When B on Si's site next to a vacancy of N in Si2N2O (Cmc21) (charge -1, spin 1/2, about C1 symmetry, nucleus: Si with 1 O at 1.64 Å and 3 N at 1.71 to 1.75 Å, 4.84 Å from the atom with the most spin) is calculated with hybrid DFT (HSE06) (remark: this charge is never the stable one), the net spin on the atom (in its Voronoi cell) is 0.011 electrons, the net s spin on the atom (in its PAW sphere) is 0.003 electrons, the net p spin on the atom (in its PAW sphere) is 0.004 electrons and the net d spin on the atom (in its PAW sphere) is 0.002 electrons.
We ran B2GP-PLYP-D3(BJ)//ωB97X-D3(BJ) on the gas-phase dissociation SiEt → Si + C2H5 (remark: not checked against measurements) and found that its bond dissociation energy at 0 K is 2.73 eV.
We ran transition-state theory on CCSD(T)//PBE0-D3(BJ) with Lindemann falloff on the gas-phase reaction SiH3OCH(CH2N(CH3)2)(CH3) → SiHOCH(CH2N(CH3)2)(CH3) + H2 (remark: the same calculation in ωB97M-V missed its lab check on main-group rates) and found that its log10 of the rate constant in s⁻¹ (300 °C, in 100 Pa of N2) is -10.6.
We ran transition-state theory on rev-vdW-DF2//r²SCAN+rVV10 on the reaction Si-H* + Si2Cl6 → Si-Cl* + SiH(SiCl3)Cl2 on H/Si(100)-(2×1) at one H per dimer atom (1.18 nm² cell, gas at 10 Pa) (remark: this method missed its lab check on sticking probabilities) and found that its log10 of the net rate per site in s⁻¹, ignoring competing reactions (150 °C) is -12.2, its log10 of the net rate per site in s⁻¹, ignoring competing reactions (250 °C) is -10.0, its log10 of the net rate per site in s⁻¹, ignoring competing reactions (350 °C) is -8.5 and its log10 of the net rate per site in s⁻¹, ignoring competing reactions (450 °C) is -7.4.
We ran transition-state theory on optB88-vdW//r²SCAN+rVV10 on the reaction Ru(dmbd)(CO)3 → Ru(dmbd)(CO)2* + CO* (Ru(dmbd)(CO)3 = tricarbonyl(2,3-dimethylbutadiene)ruthenium) at a full inhibitor layer of acetylacetone (enol) (bound by Hacac → C5H7O2* + ½ H2; 2.7 per nm²), less one molecule per cell, on clean Cu(111) (1.48 nm² cell, gas at 10 Pa) (remark: not checked against measurements; from a constrained structure, not a true saddle; the inhibitors move aside, over an unknown barrier; with estimated vibrations) and found that its Arrhenius activation energy of the reaction from the adsorbed state (250 °C) is 0.63 eV, its log10 of the rate constant of the reaction from the adsorbed state in s⁻¹ (250 °C) is 5.0, its log10 of the reverse rate constant in s⁻¹ (250 °C) is 7.8 and its log10 of the forward rate per site in s⁻¹, ignoring the reverse reaction (250 °C) is 0.7.
When (0001) cleavage through a layer of substitutional Li on Co sites in hexagonal Co (P6₃/mmc, no. 194) (4.78 Li per nm² or 1 per 4 primitive cells of the plane, neutral cell, cut between atomic planes 1.98 Å apart) is calculated with DFT-PBEsol, the rigid separation energy (at a rigid opening of 2.2 Å) is 4.362 J/m² and the rigid separation energy (rigidly separated, far apart) is 4.749 J/m².
We ran LAK on r²SCAN geometries on Sb-substituted ZnO (P63mc, Zn-site dopant fraction 2.08%, dopant density 8.8×10²⁰ cm⁻³) (periodic array of neutral dopants, at the undoped r2SCAN lattice, site symmetry 3m, no spin-orbit coupling) (remark: not checked against measurements; another form is close in energy, and other methods may prefer it; one dopant per cell can't show mixed charge states) and found that its number of free electrons per dopant is 1.
We ran ωB97M-V/SMD//B3LYP-D4 with no outer waters on [Ru(C₆H₄O₂)(H₂O)₄]⁺(aq) (octahedral, doublet, ligand bound by 2 phenolic O; ligand, in any protonation state: catecholate) and found that its HOMO energy is -7.537 eV, its LUMO energy (may be a diffuse state) is -0.990 eV, its continuum solvation energy is -364.9 kJ/mol and its dipole moment (about the center of mass) is 21.63 D.
When the reaction F(g) → F(surface) on aluminum (110) surface, bare before adsorption, with 17.8 × 10¹⁴ F atoms/cm² adsorbed (0.90 nm² cell) is calculated with r²SCAN+rVV10 (remark: this method missed its lab check; a rebuilt layer, which a real surface needn't reach), the mean reaction energy (from zero up to this coverage) is -5.72 eV.
We ran LAK on r²SCAN geometries on a Ga atom (bonded to 5 O; 3.31 Å from the defect) at interstitial H (charge -1; as a hydroxyl; nearest metals Ga at 2.6 Å, Ga at 2.6 Å, Ga at 2.7 Å, Ga at 2.8 Å and Ga at 2.8 Å) in amorphous In-Ga oxide (In:Ga = 1:5) (remark: such values missed their lab check; a learned potential made the glass; metals trap two of the electrons, and in HSE06 such forms are almost never as stable as charge +1; includes a lasting rearrangement of the glass; the sign means little, as η is near 1) and found that its quadrupole coupling C_Q of ⁷¹Ga is 13.0 MHz.
When the reaction OH(surface) + 1/2 F2(g) → F(surface) + 1/2 O2(g) + 1/2 H2(g) on hydroxylated bixbyite In₂O₃(111) with a bridging OH coverage of 3.4 per nm², in which 2.3 OH per nm² have been replaced by F (1.78 nm² cell) is calculated with HSE06//r²SCAN+rVV10 (remark: not checked against measurements), the mean reaction energy (from zero up to this coverage) is -0.68 eV.
When an O atom (bonded to 1 In and 3 Ga; 3.74 Å from the defect) at interstitial H (charge +1; as a hydroxyl; nearest metals Ga at 2.3 Å, Ga at 2.5 Å, Ga at 2.5 Å, In at 2.6 Å and Zn at 3.0 Å) in amorphous multicomponent oxide with In, Ga and Zn cations in a mole ratio of 2:2:1 is calculated with LAK on r²SCAN geometries (remark: such values missed their lab check; a learned potential made the glass), the quadrupole coupling C_Q of ¹⁷O is 2.80 MHz.